Simulation summary

orthorhombic Cs2GeCl4 (Pnma, No. 62); derived from HSE06, and from the study of self-trapping (r2SCAN+rVV10, with the carrier's self-interaction removed); calculated bandgap minus the depth of the self-trapped hole (STH) level 2.05 eV
Cd(NH3)4C2O4 (P-1); derived from HSE06, and from the study of self-trapping (r2SCAN+rVV10, with the carrier's self-interaction removed); calculated bandgap minus the depth of the self-trapped hole (STH) level 2.05 eV
Na6O(SO4)2 (Fm-3m); derived from HSE06, and from the study of self-trapping (r2SCAN+rVV10, with the carrier's self-interaction removed); calculated bandgap minus the depth of the self-trapped hole (STH) level 2.95 eV
monoclinic Sr2GaS3 (C2/m, No. 12); derived from HSE06, and from the study of self-trapping (r2SCAN+rVV10, with the carrier's self-interaction removed); calculated bandgap minus the depth of the self-trapped hole (STH) level 1.45 eV
Cs2TcO3F3 (P3m1); derived from HSE06, and from the study of self-trapping (r2SCAN+rVV10, with the carrier's self-interaction removed); calculated bandgap minus the depth of the self-trapped hole (STH) level 1.97 eV
orthorhombic SiSF2 (Amm2, No. 38); derived from HSE06, and from the study of self-trapping (r2SCAN+rVV10, with the carrier's self-interaction removed); calculated bandgap minus the depth of the self-trapped hole (STH) level 3.98 eV